Within r2SCAN+rVV10, a film of hexagonal dysprosium(10-10) on orthorhombic indium vanadate (011) (remark: this method failed a lab check: work of separation) is found to have a work of separation of 4.09 J/m².

a silver(111)/tantalum pentoxide (110) stack was studied in r2SCAN+rVV10 (remark: this method failed a lab check: a work of adhesion's change between two substrates), where its work of separation equals 0.79 J/m², its work of adhesion (at most twice the metal's surface energy) equals 0.79 J/m² and its contact angle equals 111 degrees.

Fm-3m LiH(100) on F-43m ZnSe(100) was studied in r2SCAN+rVV10, where its work of separation equals 0.61 J/m², its shortest distance across equals 1.73 Å and its interface dipole equals -1.43 eV.

Within r2SCAN+rVV10, a film of orthorhombic ScAlN2(110) [wurtzite (10-10)] on tetragonal lead chlorofluoride (001) is found to have a work of separation of 0.81 J/m², a shortest distance across of 2.29 Å and an interface dipole of -2.03 eV.